DFT results

According to HSE06 hybrid DFT, a Tc_i center in diamond cubic Si (charge 0, spin 1/2, about D2d symmetry, nucleus: Si with 4 Si at 2.35 to 2.36 Å, 4.52 Å from the atom with the most spin, mean of 8 alike) (remark: sensitive to the k-mesh) has an atomic spin population (Voronoi partitioning) of 0.007 electrons, a l = 0 projected spin population in the atom's PAW sphere of 0.002 electrons and a local p-channel spin population (PAW-sphere projection) of 0.002 electrons.